Computed values

According to DFT (PBEsol), a (131)-oriented monoclinic Hf₄Ti₂C₂N₃ surface (No. 12) has a surface energy per unit area of 1.85 J/m^2. According to r²SCAN+rVV10, the (112̄0) surface plane of hexagonal Tl₃PO₄ (trithallium phosphate) (No. 173) has a surface energy per unit area of 0.32 J/m^2. At the DFT (r2SCAN) level, a (111)-oriented tetragonal Ti₂RuIr surface (No. 123) shows a surface energy per unit area of 2.04 J/m^2. According to DFT (r2SCAN), the (-111) surface of Zn8(SeO5)(SeO4)7 (P1) has a surface energy per unit area of 0.38 J/m^2. At the r²SCAN+rVV10 level, a (011)-oriented orthorhombic Cs₂LiAlAs₂ surface (No. 59) shows a surface energy per unit area of 0.34 J/m^2. According to DFT (r2SCAN), a (101)-oriented monoclinic NiPd₃Si₄ surface (No. 12) (ISPIN = 1) has a surface energy per unit area of 1.16 J/m^2. At the r²SCAN+rVV10 level, a (100)-oriented monoclinic K₄ZnSe₃ surface (No. 11) shows a surface energy per unit area of 0.30 J/m^2. According to r²SCAN+rVV10, a (100)-oriented orthorhombic Rh₅Zn₂In₅ surface (No. 31) has a surface energy per unit area of 1.36 J/m^2. At the DFT (PBEsol) level, the (100) surface of CaTbFe2Si4 (Pm) (no spin) shows a surface energy per unit area of 1.45 J/m^2. At the DFT (r2SCAN) level, a (101̄0)-oriented hexagonal KZr₂O₂N surface (No. 186) shows a surface energy per unit area of 1.38 J/m^2. According to DFT (r2SCAN), the (12-32) surface of Sr3LuScO6 (R-3c) has a surface energy per unit area of 1.21 J/m^2. At the DFT (r2SCAN) level, the (001) surface of ZnIr2S4 (Pnma) shows a surface energy per unit area of 0.92 J/m^2. At the DFT (r2SCAN) level, the (011) surface of CuAsTe (Pnma) shows a surface energy per unit area of 0.35 J/m^2. According to r²SCAN+rVV10, a (107)-oriented tetragonal CuAl₃PN₅ surface (No. 121) (remark: may be polar) has a surface energy per unit area of 2.69 J/m^2. According to r²SCAN+rVV10, a (001)-oriented orthorhombic CdS₂ surface (No. 61) has a surface energy per unit area of 0.44 J/m^2. At the DFT (r2SCAN) level, a (311)-oriented cubic CaY₂S₄ surface (No. 227) shows a surface energy per unit area of 0.82 J/m^2. According to DFT (r2SCAN), a (112)-oriented tetragonal Ir₃PdSi₂ surface (No. 115) has a surface energy per unit area of 2.12 J/m^2. According to DFT (r2SCAN), the (0001) surface of CsB4CN3 (P63/mmc) has a surface energy per unit area of 0.33 J/m^2. At the r²SCAN+rVV10 level, a (011)-oriented monoclinic Rh₄GeSbAs₂ surface (No. 6) shows a surface energy per unit area of 1.32 J/m^2. At the DFT (r2SCAN) level, a (001)-oriented tetragonal SmRu₂Ge₂ surface (No. 139) (a different cut) shows a surface energy per unit area of 1.36 J/m^2. At the r²SCAN+rVV10 level, a (101̄0)-oriented hexagonal Cd(SH)Br surface (No. 186) shows a surface energy per unit area of 0.30 J/m^2. At the DFT (r2SCAN) level, a (100)-oriented orthorhombic BaCu₆Si₂ surface (No. 63) shows a surface energy per unit area of 1.15 J/m^2. According to DFT (r2SCAN), the (120) surface of orthorhombic CaVO3 (Pnma) has a surface energy per unit area of 0.96 J/m^2. At the r²SCAN+rVV10 level, the (010) surface of Rb2GeCl4 (P21212) shows a surface energy per unit area of 0.18 J/m^2. At the DFT (r2SCAN) level, a (001)-oriented tetragonal Mg₃Pt₅Ge surface (No. 129) (a different cut) shows a surface energy per unit area of 1.38 J/m^2. At the r²SCAN+rVV10 level, a (011̄8)-oriented rhombohedral CaHf₃N₄ surface (No. 166) shows a surface energy per unit area of 1.69 J/m^2. At the r²SCAN+rVV10 level, the (031) surface of Cs12Ag5BiCuV5Te24 (F222) shows a surface energy per unit area of 0.21 J/m^2. At the r²SCAN+D4 level, a (0001)-oriented hexagonal LaSiC₆ surface (No. 191) shows a surface energy per unit area of 0.21 J/m^2. At the r²SCAN+rVV10 level, the (71-1) surface of Cs3BiO (Cm) (remark: perhaps lowered by a distortion) shows a surface energy per unit area of 0.30 J/m^2. According to DFT (r2SCAN), the (100) surface of Bi2Sn2O7 (Cc) (remark: may be polar) has a surface energy per unit area of 1.13 J/m^2. According to DFT (r2SCAN), a (212)-oriented tetragonal ZrRuIr₂ surface (No. 123) has a surface energy per unit area of 2.63 J/m^2. According to DFT (r2SCAN), the (210) surface of Cs2RbYH6 (Fm-3m) has a surface energy per unit area of 0.28 J/m^2.